With r2SCAN ΔSCF on r2SCAN+rVV10 geometries, we obtain for an N atom (in C3H10NOSi; bonded to 2 C and Si; accepting an H bond from O) of the adsorbed product of the step O-SiMe2(NMe2)* + H2O → O-SiMe(NMe2)(OH)* + CH4 (earlier: SiMe2(NMe2)2 binds at O-H and loses NMe2 as HNMe2) on (101) surface of α-cristobalite SiO2 with a single-silanol density of 4.9 nm⁻² (areal coverage of 0.61 per square nanometer) (remark: not checked against measurements; the product may have lower forms) a nitrogen 1s core-level shift (CLS) vs. the N atom with 2 C and one Si as nearest neighbours in the free SiMe2(NMe2)2 molecule of 0.60 eV, a N 1s XPS binding energy shift due to initial-state effects, relative to N attached to 2 C and Si in bis(dimethylamino)dimethylsilane (BDMADMS) vapor of 1.20 eV and a ΔE_final(N 1s) (screening part of the BE shift, vs N bonded to 2 C and Si in gas-phase SiMe2(NMe2)2) of -0.60 eV. With PBEsol on r2SCAN geometries, we obtain for 1/2[11-1](112) slip in tetragonal TiAl3 (I4/mmm, No. 139) (interplanar spacing 2.29 Å at the slip plane) (remark: not checked against measurements) an unstable stacking fault energy γ_usf with relaxation only normal to the slip plane of 1518 mJ/m².